Calculations on the transition state for the gas-phase protolysis reaction GeH3F + HF → GeH2F2 + H2 (singlet path) with ωB97X-D3(BJ) yield a breaking Ge–H bond length of 1.80 angstrom, a Mayer bond order of the breaking Ge–H bond of 0.44, a breaking H–F bond length of 1.27 angstrom, a Mayer bond order of the breaking H–F bond of 0.30, an interatomic distance R(Ge-F) of the incipient bond of 2.03 angstrom and a Mayer's bond order for the nascent germanium-fluorine bond of 0.46.

Calculations on the silyl-transfer reaction GeH4 + SiH2Cl2 → GeH3SiHCl2 + H2 in the gas phase with ωB97X-D3(BJ) yield a Ge–H bond distance (reacting bond, first reactant) of 1.53 angstrom, a Mayer bond order of the reacting Ge-H bond in the first reactant of 0.96, a Ge Hirshfeld charge (first reactant) of 0.24 e, a reacting H-Si bond distance in reactant 2 of 1.47 angstrom and a H–Si Mayer bond order in the second reactant (reacting bond) of 0.94.